Computed values

* Co$_{2}$WSi$_{3}$ (#115), V$_\text{Co}^{0}$, 24-atom cell, from the pure elements: r2SCAN meta-GGA E$_{f}$ 3.58 eV
* NaFeGe$_{2}$O$_{6}$ (#15), (001) facet, 10.5 Å film: PBEsol+DMFT (remark: not the ground state) maximum dynamically screened moment of a d shell in the paramagnetic state 4.739 Bohr magnetons, largest instantaneous d-electron local moment 4.763 Bohr magnetons
* InGa$_{3}$Al$_{2}$P$_{6}$ (#21), Al$_\text{Ga}^{0}$ (site 1 of 2), 24-atom cell: HSE06 hybrid DFT computed largest E$_{g}$ near the Fermi energy 2.291 eV, computed energy gap between occupied and unoccupied states 2.291 eV
* Pb$_{3}$P$_{2}$Se$_{6}$ (#147): r2SCAN meta-GGA elastic tensor component C$_{33}$ 57.92 GPa, elastic tensor component C$_{44}$ 17.83 GPa, VRH Poisson's ratio 0.351, aggregate compressional wave velocity V$_{P}$ 2.976 km/s, S-wave velocity of the polycrystalline material 1.426 km/s, Θ$_{D}$ (elastic) 155.6 K
* K$_{2}$RuBr$_{6}$ (#12), H$_\text{i}^{0}$, 36-atom cell, from the pure elements: r²SCAN+rVV10 (remark: doubtful: it includes the strain energy of another functional's geometry) E$_{f}$ 0.23 eV
* Bi2Te3, neutral Te vacancy (site 3 of 3) in a sheet, 30-atom cell: HSE12 computed largest E$_{g}$ near the Fermi energy 1.203 eV, computed energy gap between occupied and unoccupied states 1.203 eV
* rock salt ScS (#225), Se$_\text{S}$, 1 in 16: r²SCAN+SOC N(E) within ~0.4 eV of E$_{F}$ 0.541 states/eV per atom
* Mg$_{2}$ZrRh (#99), V$_\text{Mg}^{0}$ (13-fold site), 32-atom cell: r2SCAN meta-GGA N(E) within ~0.4 eV of E$_{F}$ 0.646 states/eV per atom
* RbTl$_{2}$InBr$_{4}$ (#10), Hg$_\text{Tl}$ (site 1 of 2), 1 in 8: r²SCAN+SOC (remark: doubtful: it includes the strain energy of another functional's geometry) substitution energy 1.44 eV
* Sc4GeSe3 (I4/mmm), neutral N interstitial, 32-atom cell: GGA-PBEsol N(E) within ~0.4 eV of E$_{F}$ 0.374 states/eV per atom
* LiNbOsSn (#216), Al$_\text{Sn}$, 12.5% Al: PBEsol+DMFT maximum dynamically screened moment of a d shell in the paramagnetic state 0.089 Bohr magnetons, largest instantaneous d-electron local moment 1.711 Bohr magnetons
* Cu$_{3}$SbSe$_{4}$ (#121), Ir$_\text{Sb}$, 1 in 4: vdW-DF-cx (remark: doubtful: it includes the strain energy of another functional's geometry) substitution energy 0.98 eV
* BaIrGa6 (P4/mmm), neutral Ga-on-Ir antisite, 32-atom cell, from the pure elements: HSE06 hybrid DFT (remark: doubtful: it includes the strain energy of another functional's geometry) E$_{f}$ 1.09 eV
* TiCo$_{3}$ (#166), (0001) facet, 12.3 Å film: GGA-PBEsol (remark: doubtful) N(E) within ~0.2 eV of E$_{F}$ 1.264 states/eV per atom, spin polarization around the Fermi energy -46.16 %, largest local spin magnetic moment μ$_{spin}$ 1.308 Bohr magnetons
* Y$_{2}$Ni$_{2}$Cu$_{3}$ (#12), (100) facet, 13.2 Å film: BEEF-vdW N(E) within ~0.2 eV of E$_{F}$ 0.548 states/eV per atom
* ScSbSeTe$_{2}$, Br$_\text{Se}$ in a sheet, 1 in 4: PET-OMAD-S (machine-learned potential) substitution energy 0.04 eV